Computed values

At the r2SCAN level, Pt$_4$NiCo$_3$ (space group P4/mmm) shows a volume of 13.3 Å³ per atom.

According to r2SCAN, Mg2Zn2SiN4 (space group Pbca) has a volume of 12.2 Å³ per atom.